DFT results

| Formula | Space group | System | Method | Remark | Result |
|---|---|---|---|---|---|
| hydrogen-covered Si<sub>0.5</sub>Ge<sub>0.5</sub> (001) surface with 2×1 periodicity, apart from the reaction site | - | reaction Ge2H6(g) → GeH3* + GeH3* (dissociative adsorption) at the two atoms of one dimer (bare Si and bare Si), cell cross-section 2.46 nm² parallel to the surface | HSE06-D3(BJ)//r2SCAN+rVV10 | not checked against measurements; one random arrangement of the alloy | adsorption energy prior to reaction, negative for binding -0.70 eV; reaction energy from separated reactants to product -2.83 eV |
| amorphous Al2O3 on β-Ga2O3(-201) | - | O atom (bonded to 3 Al at 1.74 to 1.90 Å; 2.6 Å from the defect's centre; 4.7 Å into the amorphous Al2O3 from the interface) at an O vacancy (charge +2; 5.4 Å into the amorphous Al2O3 from the interface) in a stack | PBEsol ΔSCF on HSE06 geometries | atoms' shifts narrowly missed their lab check; one small model of the interface; the glass has partly ordered; includes a wider rearrangement of the stack; atoms move off their sites | change in the same atom's O 1s binding energy on introducing the defect 0.63 eV; O 1s chemical shift due to initial-state effects, relative to the same atom in the defect-free system 0.27 eV; O 1s ΔBE, final-state part (with defect minus without, same atom) 0.36 eV |
| Si on C's site near the interface of SiO2 on 4H-SiC(11-20) | - | 0.3 Å into the 4H-SiC from interface 2, at a site bonded to 1 O + 3 Si | HISS | one site in one model; one charge is only metastable; includes a wider rearrangement of the stack; its depth differs with its charge; the same calculation in HSE06 missed its lab check | Fermi level above the 4H-SiC VBM at which charge states 0 and -1 have equal formation energy 4.49 eV |
| gas-phase ion-pair formation e⁻ + HfCpH3 → HfH3⁺ + Cp⁻ + e⁻ | - | - | CCSD(T)//ωB97X-D3(BJ) | not checked against measurements | thermochemical threshold at 0 K 10.52 eV |
| polar orthorhombic (Pca21) Hf0.5Zr0.5O2 with Y on 6.25% of the cation sites, compensating vacancies on 1.56% of the O sites and uncompensated vacancies on 3.12% of the O sites | - | stress-free, one quasi-random Hf15Zr15Y2O61 cell, lowest unconstrained path found for polarization reversal in 32 formula units | r2SCAN+rVV10 | not checked against measurements; the saddle is unconfirmed; its saddle is one of uniform reversal; a path that begins at a vacancy wasn't tried | polarisation switching barrier 39.0 meV per formula unit |
| InMe3 adsorbed on bare TiN(111), ending in Ti | - | coverage 1.08 per nm², reacted: split into InCH3 (on Ti) and 2 × CH3 (on Ti), 2 In-C bonds opened | r2SCAN+rVV10 | may include a change of the slab's magnetic state; the slab's magnetism is unchecked; the slab's magnetism is probably much exaggerated | d<sub>min</sub>(In_ads-Ti_surf) 2.84 Å; d<sub>min</sub>(C_ads-Ti_surf) 2.34 Å; d<sub>min</sub>(H_ads-Ti_surf) 2.19 Å |
| the gas-phase ion-pair formation e⁻ + AsHPh → AsH⁻ + Ph⁺ + e⁻ | - | - | r2SCAN-D4//ωB97X-D3(BJ) | not checked against measurements | thermochemical threshold at 0 K 10.15 eV |
| reaction CH* → C* + H* on Si-terminated HfSi(210) (axes b < c < a) | - | - | harmonic transition-state theory on RPBE//rev-vdW-DF2 | the surface itself rearranges | common logarithm of the rate constant of the back reaction in s⁻¹ per site, at 300 °C and unit coverages 8.9 |
| reaction TiBr4* + Si* → TiBr3* + SiBr* on Si-terminated C54-TiSi2(111) | - | - | harmonic transition-state theory on rev-vdW-DF2 | this method missed its lab check on barriers; the surface itself rearranges; the barrier may be too low, as DFT didn't follow the whole path | 200 °C forward rate constant per site at unit coverages, log10(k/s⁻¹) 8.9; 300 °C forward rate constant per site at unit coverages, log10(k/s⁻¹) 9.5; 400 °C forward rate constant per site at unit coverages, log10(k/s⁻¹) 10.0 |
| wurtzite GaN | - | Mg in an interstitial position (Mg<sub>i</sub>), q = +2, defect density 1×10²⁰ cm⁻³, without phonon-carrier scattering, orientational average | r2SCAN + T-matrix and Boltzmann transport | this method missed its lab check on dopants that give free carriers; the defect's scattering is probably a little low | phonon thermal conductivity at room temperature with mean free paths limited to 20 nm by boundary scattering 14.1 W/(m·K); phonon thermal conductivity at room temperature with mean free paths limited to 100 nm by boundary scattering 28.8 W/(m·K); phonon thermal conductivity at room temperature with mean free paths limited to 1000 nm by boundary scattering 60.4 W/(m·K) |
| RuAl | Pm-3m | dissolved Cu, rich limits set by the pure elements or spontaneous vacancies, ignoring other compounds | r2SCAN | this method missed its lab check; this route is in doubt | equilibrium E<sub>a</sub> for Ru-vacancy-assisted diffusion from the ground-state site, Ru-rich 3.92 eV; equilibrium E<sub>a</sub> for Al-vacancy-assisted diffusion from the ground-state site, Ru-rich 6.34 eV; equilibrium E<sub>a</sub> for Ru-vacancy-assisted diffusion from the ground-state site, Al-rich 2.50 eV; equilibrium E<sub>a</sub> for Al-vacancy-assisted diffusion from the ground-state site, Al-rich 10.60 eV |
| InGaZnO<sub>4</sub> (amorphous, low density, 5.24 g/cm³) | - | In atom (bonded to 4 O; to 6 O without the defect; 2.53 Å from the defect) at an O vacancy (charge +2; the missing O was bonded to 2 In and 2 Zn; nearest metals Zn at 2.3 Å, In at 2.5 Å, Zn at 3.1 Å, Ga at 3.3 Å and In at 3.3 Å) | r2SCAN | not checked against measurements; a learned potential made the glass; without the cell's charged background, about 0.2 eV higher per unit of positive charge; with the core hole its sign may differ | In 1s binding energy shift in the initial-state approximation, relative to the In mean in the pristine film 0.49 eV; initial-state In 1s core-level shift (CLS) from the same atom's binding energy in the pristine structure 0.37 eV |